Q: What does LDA give for Al$_{3}$As$_{2}$P (100) (No. 119) (film 3.9 angstroms in thickness) (remark: doubtful)?
A: The geometric slab thickness excluding atomic radii is 2.636 Å.

Task: estimate the GGA-PBE result for CSi$_{5}$ (11$\bar{2}$0) (No. 156) (film 7.2 angstroms in thickness).
Answer: surface energy γ 0.9 J/m^2

Task: estimate the GGA-PBE result for neutral germanium on the silicon site (site 2 of 3) in ordered Ge$_{0.7}$Si$_{0.3}$ (No. 160) (30-atom simulation cell, Si-rich chemical potentials).
Answer: formation energy E$_{f}$ -0.1 eV

Q: What does r2SCAN+D3(BJ) give for the (110) surface of HfCd (P4/nmm) (4.3 Å film)?
A: The DOS near E$_{F}$ (about ±0.2 eV) is 0.959 states/eV per atom.

Q: What does GGA-PBEsol give for a neutral sulfur vacancy (site 1 of 2) in a sheet of arsenic trisulfide (calculated in a cell of 30 atoms)?
A: The conduction band minimum below the vacuum level is 4.1 eV.

Q: What does r²SCAN give for a neutral N vacancy (next to 1 Ge, 2 Si and 1 Zr) in ZrSnGeSi3N8 (R3m) (28-atom cell)?
A: The net magnetic moment of the simulation cell (spin only) is 0.999 μ_B and the largest on-site spin moment is 0.228 μ_B.

Task: estimate the PBE+D3(BJ) result for GaLaTe$_{3}$ (No. 156).
Answer: mean atomic volume 34 Å^3/atom

Task: estimate the GGA-PBEsol result for the (110) surface of Hf2ZrCN2 (I4mm) (9.1 Å film).
Answer: work function φ 2.6 eV

Task: estimate the MACE-MPA-0 (machine-learned potential) result for zinc metasilicate (No. 155).
Answer: elastic modulus C$_{44}$ 78.83 GPa, Poisson's ratio (Voigt–Reuss–Hill average) 0.332, aggregate compressional wave velocity V$_{P}$ 7.758 km/s, isotropic aggregate V$_{S}$ 3.895 km/s and θ$_{D}$^el 621.1 K

Q: What does GGA-PBE give for wurtzite zinc selenide (11$\bar{2}$0) (No. 186) (film 8.1 angstroms in thickness)?
A: The conduction band minimum below the vacuum level is 3.8 eV.
In the lab, ZnSe (F-43m) shows an electron affinity of 4.09 eV (300 K).

Task: estimate the HSE06@PBE result for a two-dimensional crystal of ordered In$_{0.5}$Ga$_{0.5}$Se (No. 160) (N = 2 layers) (remark: doubtful).
Answer: conduction band minimum below the vacuum level 4.1 eV

Q: What does r²SCAN give for calcium on the barium site in ordered BaHf$_{0.5}$Zr$_{0.5}$O$_{3}$ (No. 123) (substitution level 1/6) (remark: doubtful: the cells may differ in a second way, such as a distortion that only some of them made, so their differences needn't come from the stated change)?
A: The ⟨d$_{NN}$⟩ (dopant site, 12-fold coordination) is 2.928 Å.

Q: What does r2SCAN+D4 give for a neutral Sb interstitial in Sb4STe5 (P1) (30-atom cell, from the pure elements) (remark: doubtful: it includes the strain energy of another functional's geometry)?
A: The formation energy E$_{f}$ is 1.7 eV.

Task: estimate the GGA-PBE result for AlIn2Ga5As8 (Cm).
Answer: formation energy per atom -0.3 eV atom⁻¹

Q: What does GGA-PBE give for GeSiTi (110) (No. 22) (film 8.4 angstroms in thickness)?
A: The work function φ is 4.0 eV.

Task: estimate the GGA-PBE result for antimony on the tellurium site (next to 3 Cd and 1 Hg) in ordered Cd$_{0.5}$Hg$_{0.5}$Te (No. 160) (substitution level 1/14).
Answer: cell length a 4.694 Å, c lattice constant 23.00 Å, ⟨d$_{NN}$⟩ (dopant site, 4-fold coordination) 2.787 Å and change in average atomic volume -0.499 %

Q: What does PET-OMat-S (machine-learned potential) give for a neutral In vacancy in Sc2InN3 (Immm) (30-atom cell, from the pure elements)?
A: The formation energy E$_{f}$ is 4.2 eV.

Task: estimate the revPBE result for the (010) surface of β-Ag2Te (P21/c) (8.8 Å film).
Answer: DOS near E$_{F}$ (about ±0.2 eV) 0.083 states/eV per atom

Task: estimate the GGA-PBE result for ordered In$_{0.5}$Ga$_{0.5}$Sb$_{0.5}$P$_{0.5}$ (No. 8).
Answer: calculated band gap 0.4 eV

Q: What does MACE-MPA-0+D3(BJ) (machine-learned potential) give for lithium on the zinc site in zinc-blende ZnTe (substitution level 1/16)?
A: The substitution energy E$_{sub}$ is -0.6 eV.

Task: estimate the LDA result for monoclinic zinc tungstate.
Answer: calculated band gap 2.8 eV

Task: estimate the GW (G₀W₀@PBE) result for ordered Hf$_{0.5}$Zr$_{0.5}$Si$_{0.5}$Ge$_{0.5}$O$_{4}$ (No. 82).
Answer: calculated band gap 6.0 eV

Task: estimate the LDA result for the (100) surface of BaCu2PAs (I4mm) (6.1 Å film).
Answer: work function φ 4.1 eV

Q: What does GGA-PBEsol give for a neutral interstitial oxygen atom in ordered Sc$_{0.5}$Al$_{0.5}$N (No. 156) (36-atom host supercell, chemical potentials taken from the elemental phases)?
A: The formation energy E$_{f}$ is -0.6 eV.

Task: estimate the GGA-PBEsol result for ordered W$_{0.5}$Mo$_{0.5}$N (11$\bar{2}$0) (No. 156) (film 7.3 angstroms in thickness).
Answer: surface energy γ 1.6 J/m^2

Q: What does r²SCAN give for B2 AlNi (Pm-3m)?
A: The calculated band gap is 0.0 eV.
When AlNi (Pm-3m) is measured, the band gap is 0 eV (CsCl structure, metallic, no gap).

Task: estimate the LDA result for a neutral phosphorus vacancy (next to 1 Ga and 3 In) in AsGaIn$_{2}$P$_{2}$ (No. 156) (calculated in a cell of 24 atoms) (remark: doubtful: the moment doesn't fit the electron count, so bands are partly filled on this k-mesh).
Answer: net magnetic moment of the simulation cell (spin only) 0.726 μ_B and largest on-site spin moment 0.060 μ_B

Q: What does GGA-PBE give for the (111) surface of Co (Fm-3m) (10.2 Å film)?
A: The net magnetization is 1.7 Bohr magnetons per atom.

Task: estimate the r²SCAN result for the (110) surface of tetragonal WSi2 (I4/mmm) (11.4 Å film).
Answer: DOS near E$_{F}$ (about ±0.2 eV) 0.395 states/eV per atom

Q: What does RPBE give for SeTe$_{2}$Zn$_{3}$ (No. 156)?
A: The conduction-band effective mass is 0.11 m_e.

Q: What does GGA-PBE give for Ag$_{3}$CuI$_{4}$ (No. 215)?
A: The mean atomic volume is 34 Å^3/atom.

Q: What does PBE+D3(BJ) give for a two-dimensional crystal of MgO$_{4}$Sn$_{3}$ (No. 38) (N = 2 layers)?
A: The cleaving energy is 0.5 J/m^2.